At the DFT (r2SCAN) level, the (013) surface of HfRhGe (Pnma) shows a specific surface energy of 1.9 J/m^2.
According to DFT (PBEsol), the (021) surface plane of Sc6TcPd5 (Cmmm) has a specific surface energy of 1.6 J/m^2.
At the DFT (r2SCAN) level, the (011) surface plane of ordered W0.5Mo0.5C (Pmm2) shows a specific surface energy of 3.7 J/m^2.
According to r2SCAN+rVV10, the (001) surface of Ba3Mg2Bi4 (C2/m) has a specific surface energy of 0.6 J/m^2.
According to DFT (r2SCAN), the (110) surface plane of AgMg2AlSe4 (Pmn21) has a specific surface energy of 0.4 J/m^2.
According to DFT (r2SCAN), the (001) surface of Ta11Al4 (P2/m) has a specific surface energy of 2.6 J/m^2.
According to r2SCAN+rVV10, the (01-12) surface plane of SrGaSnH (P3m1) (remark: may be polar) has a specific surface energy of 0.9 J/m^2.
At the r2SCAN+rVV10 level, the (100) surface of InIrO4 (P2/c) shows a specific surface energy of 1.4 J/m^2.
According to DFT (r2SCAN), the (310) surface plane of Na3Ir4Ge4 (I-43m) has a specific surface energy of 1.2 J/m^2.
At the r2SCAN+rVV10 level, the (001) surface plane of Li4PdCrO6 (C2) shows a specific surface energy of 1.2 J/m^2.
At the DFT (r2SCAN) level, the (11-23) surface plane of Y2Mn2Co15 (R-3m) shows a specific surface energy of 2.1 J/m^2.
At the DFT (r2SCAN) level, the (110) surface of HfTa4As4 (I4/m) shows a specific surface energy of 1.1 J/m^2.